Computed values

Ge-doped tetragonal Hf0.5Zr0.5O2 (P42/nmc) with 6.25% of the cation sites substituted, zero external stress, random alloy modelled by one Hf15Zr15Ge2O64 SQS / DFT-PBEsol (remark: not checked against measurements) / theoretical band gap Eg (counting any defect levels) 4.20 eV
Pca2₁ HfO2 with 9.38% Zn on cation sites, compensated by vacancies on 4.69% of O sites, zero external stress, random alloy modelled by one Hf29Zn3O61 SQS / DFT-HSE06 (remark: not checked against measurements) / theoretical band gap Eg (counting any defect levels) 5.09 eV
Ti-doped tetragonal HfO2 (P42/nmc) with 12.5% of the cation sites substituted, Hf28Ti4O64 SQS supercell, one configuration, matched to the polar phase's (001) plane at +2% biaxial strain, own lowest-energy orientation / HSE06 on r2SCAN+rVV10 geometries (remark: not checked against measurements; the tetragonal cell is distorted, and is tetragonal only on average) / theoretical band gap Eg (counting any defect levels) 5.03 eV
Sr3Ti2O7:Pb (Ruddlesden-Popper structure, 2 Pb in place of Sr per 2 f.u.), most stable configuration found, cell and ions fully relaxed, P-1 symmetry / DFT (LDA) (remark: not checked against measurements) / theoretical band gap Eg 1.51 eV
180° domain wall on the (010) plane of Pca2_1 Hf0.5Zr0.5O2, with the tetragonal pattern reversed and the polar layers shifted by half a cell, cations ordered in planes that alternate along a / r2SCAN+rVV10 (remark: not checked against measurements) / theoretical band gap Eg (of a single domain, on the supercell's k-mesh) 4.61 eV / theoretical band gap Eg (with the walls, on the supercell's k-mesh) 3.91 eV / valence band maximum relative to that of a single domain 0.45 eV / conduction band offset relative to a single domain -0.25 eV
Pca2₁ HfO2 with 6.25% Y on cation sites, compensated by vacancies on 1.56% of O sites, σ = 0, Hf30Y2O63 SQS (one configuration), lowest path found for P reversal of 32 f.u., no constraint on the path / HSE06 on r2SCAN+rVV10 geometries / theoretical band gap Eg (at the transition state) 4.89 eV
HfO2:Si (6.25 cat%) in the monoclinic P21/c phase, Hf30Si2O64 SQS supercell, one configuration, matched to the polar phase's (001) plane at -1% biaxial strain, own lowest-energy orientation / HSE06 on r2SCAN+rVV10 geometries (remark: not checked against measurements; the monoclinic phase is strongly distorted) / theoretical band gap Eg (counting any defect levels) 5.95 eV
rutile-type TiO2 with 2 substitutional Ga on the Ti sublattice and 1 vacancy on the O sublattice per 8-formula-unit cell, most energetically favorable configuration examined, (110) film epitaxially constrained to the MoO2 lattice, symmetry P1 / DD-PBE0 on r2SCAN+rVV10 geometries (remark: not checked against measurements; for one orientation of the dopants) / theoretical band gap Eg 3.90 eV